Simulation summary

MS2 gives ordered AlAs₀.₅P₀.₅ (#115) a volume of 21.7 Å^3/atom.
PBE+D3(BJ) gives a two-dimensional structure of SnHfSe₄ (#12) (1 layer) an ionization energy of 5.76 eV.
rev-vdW-DF2 predicts that a two-dimensional structure of Cd₃Br₄Cl₂ (#2) (1 layer) has a ΔHf of -1.08 eV atom⁻¹.
PBEsol predicts that Mn substituting for Fe in bcc Fe (Im-3m) (3.12% Mn) has a density of states N(E) averaged over approximately EF ± 0.4 eV of 0.953 states/eV per atom, a spin polarization around the Fermi energy of 35.37 %, a net spin magnetisation per cell of 66.28 μ_B and a highest spin magnetic moment among all atomic sites of 2.252 μ_B.